DFT results

Calculations on a Ru atom (bonded to 10 C, and to In of the surface) of intact adsorbed RuCp2 on clean surface of InGaZnO₄ in the amorphous phase (coverage 0.86 per nm²) with r2SCAN ΔSCF on r2SCAN+rVV10 geometries (remark: its lab check passed, but had no case like this; one small patch, and a learned potential made the glass; its calibration, in a metal, may not carry over; a bond of the surface opens; less sure for a transition metal in a compound) yield a Ru 3d5/2 BE (vs. E_vac of the adsorbate-free surface, one-point calibration to experiment) of 287.42 eV. Calculations on the intermediate in the aqueous oxidation of the Si-Si bond of SiH(OH)2-SiH3 (a cluster model of silicon) by HO2⁻ (3 further explicit waters, etchant at 1 mol/L, multistep oxidation; at this point: adduct) with ωB97M-V/SMD//B3LYP-D4 yield a WBI(Si–Si_leaving) of 0.85, an IAO charge on the central Si atom of 1.25 e and an IAO charge q(Si) of the leaving atom of 0.25 e. Calculations on phenol adsorbed on pristine Mo(110) (1.12 nm² cell, gas at 10 Pa) with transition-state theory on optB88-vdW//r2SCAN+rVV10 (remark: not checked against measurements) yield a log10 of the equilibrium fractional coverage of the molecular (non-dissociated) precursor state at 250 °C, ignoring its reactions of 0.0. With ωB97M-V//r2SCAN+rVV10, we obtain for the reaction H* + H* → H2(g) (recombinative desorption) at two bonded surface atoms (Ga-H and As-H) on Al₀.₅Ga₀.₅As (110) surface, otherwise clean (1.36 nm² cell) (remark: not checked against measurements; one random arrangement of the alloy) a reaction energy with products at infinite separation of 0.21 eV, a surface reaction energy excluding product desorption of 0.10 eV and an energy cost of desorbing the gaseous product from the surface of 0.12 eV. With rev-vdW-DF2, we obtain for N₂H₄* → NH₂NH* + H* on Ir(111) already carrying 7.8 × 10¹⁴ F adatoms/cm² (1.03 nm² cell) (remark: not checked against measurements) a ΔE of reaction with adsorbates at infinite separation of 0.56 eV. Calculations on gaseous ReF2 (name: rhenium difluoride) with r2SCAN-D4//ωB97X-D3(BJ) yield an electronic energy of the quartet relative to the sextet of 0.46 eV. With HISS + transition-state theory with r2SCAN prefactors, we obtain for interstitial H in amorphous In-Ga-Zn-O with an In:Ga:Zn atomic ratio of 2:1:2 (161-atom sample no. 6) (remark: a learned potential made the glass; the activation energy is too high, to judge by measurements) a common logarithm of the defect's diffusion coefficient in cm² s⁻¹, charge state +1, 100 °C of -21.5, a common logarithm of the defect's diffusion coefficient in cm² s⁻¹, charge state +1, 200 °C of -17.3, a common logarithm of the defect's diffusion coefficient in cm² s⁻¹, charge state +1, 300 °C of -14.6 and a common logarithm of the defect's diffusion coefficient in cm² s⁻¹, charge state +1, 400 °C of -12.6. Calculations on the Ru(DMPD)2/(CH₃)₂NNH₂ thermal ALD process for Ru on Ru(0001) (doses: 10 Pa for 2 s then 100 Pa for 10 s, with 5 s purges, dmpd: 2,4-dimethylpentadienyl) with a mean-field microkinetic model on r2SCAN+rVV10//rev-vdW-DF2 (worse than guessing on published processes) (remark: this model missed its lab check; the model has no sink for the precursor's carbon, so any that stays limits growth; no growth of Ru, with solid C favoured; that may be false, as this functional puts deposition too far uphill) yield a net Ru GPC at 100 °C of 0.00 atoms/nm², a net Ru GPC at 200 °C of 0.00 atoms/nm², a net Ru GPC at 300 °C of 0.00 atoms/nm² and a net Ru GPC at 400 °C of 0.057 atoms/nm². With scalar-relativistic ωB97M-V, we obtain for a free pair of neutral bromine and ruthenium atoms (lowest electronic state found, relative to the separate atoms) (remark: not checked against measurements) a pair interaction energy at an interatomic distance of 1.3 Å of 44.09 eV, a pair interaction energy at an interatomic distance of 1.4 Å of 27.26 eV, a pair interaction energy at an interatomic distance of 1.5 Å of 16.48 eV, a pair interaction energy at an interatomic distance of 1.6 Å of 9.125 eV, a pair interaction energy at an interatomic distance of 1.8 Å of 1.204 eV and a pair interaction energy at an interatomic distance of 2 Å of -2.028 eV. With PBEsol (partly with r2SCAN force constants) + T-matrix, we obtain for Cu in an interstitial position in β-gallium oxide [C2/m] (charge +1) (remark: not checked against measurements; the defect's scattering is probably a little low; a weak resonance can come from the cell's size) a resonant frequency of phonon–defect scattering of 1.9 THz. Calculations on tetrakis(dimethylamido)hafnium adsorbed on a full inhibitor layer of pyrrole (bound by pyrrole + OH* → C4H4N* + H2O; 3.3 per nm²), less one molecule per cell, on OH-terminated amorphous HfO₂ (6.7 OH nm⁻²) (1.19 nm² cell) with transition-state theory on r2SCAN+rVV10 (remark: not checked against measurements; one patch of a glass that a learned potential made; with estimated vibrations) yield an Arrhenius activation energy for molecular desorption (250 °C) of 1.08 eV, a log10 A (s⁻¹), molecular desorption, 250 °C of 19.1, a 150 °C rate constant for desorption as the intact molecule, as log10(k/s⁻¹) of 6.1, a 250 °C rate constant for desorption as the intact molecule, as log10(k/s⁻¹) of 8.6 and a 350 °C rate constant for desorption as the intact molecule, as log10(k/s⁻¹) of 10.3. With DFT-r2SCAN, we obtain for Cu at the Σ5 (310)[001] symmetric tilt grain boundary in fcc Rh (most stable site, one solute atom per 0.91 nm²) a distance from the Cu solute to the nearest Rh atom of 2.43 Å, a Bader charge on the Cu solute atom of 0.21 e, a Hirshfeld magnetic moment of the Cu solute of 0.00 μ_B and a Voronoi volume VV of solute Cu of 13.9 Å^3. With DD-r2SCAN, we obtain for a carbon divacancy (V_C–V_C) in 4H-silicon carbide [P6₃mc] (on the quasi-cubic site of C and the quasi-cubic site of C, net spin 0 μB at charge 0 and 1 μB at charge -1) a ΔQ (0/-1) of 1.61 amu^½ Å and a largest single-atom relaxation between charge states 0 and -1 of 0.18 Å. With HSE06 on r2SCAN+rVV10 geometries, we obtain for a free-standing (100) slab of monoclinic (P21/c) ZrO₂ with 6 cation layers (with 2 HCl taken up on each face per 28 Å² cell) (remark: not checked against measurements; sensitive to the arrangement of H) a magnitude of the vacuum-level offset between the two faces of 0.00 eV and a change in ionization potential relative to the bare film (from the bulk VBM, averaged over both surfaces) of 0.89 eV. With r2SCAN+rVV10, we obtain for O-deficient, Cd-doped monoclinic ZrO₂ (P21/c), 9.38% of cation sites holding Cd and 4.69% of O sites empty for charge neutrality (stress-free, one quasi-random Zr29Cd3O61 cell) a volumetric mass density of 5.821 g cm⁻³ and an effective polar-mode frequency of 331 cm-1. With transition-state theory on HSE06-D3(BJ)//r2SCAN+rVV10, we obtain for the reaction Ru(tmm)(CO)3 → Ru(tmm)(CO)2* + CO (Ru(tmm)(CO)3 = tricarbonyl(trimethylenemethane)ruthenium) at a full inhibitor layer of HCOOH (bound by HCOOH + OH* → CHO2* + H2O; 1.4 per nm²) on methylated amorphous SiO2 (a model of SiOCH), with 2.8 Si-CH3 and 1.4 OH per nm² (1.45 nm² cell, gas at 10 Pa) (remark: not checked against measurements; an unconfirmed saddle; one patch of a glass that a learned potential made; the slab may have a lower form; with estimated vibrations) a log10 of the site-normalized net reaction rate in s⁻¹ at 150 °C, with competing channels neglected of -15.9, a log10 of the site-normalized net reaction rate in s⁻¹ at 250 °C, with competing channels neglected of -13.0 and a log10 of the site-normalized net reaction rate in s⁻¹ at 350 °C, with competing channels neglected of -10.9.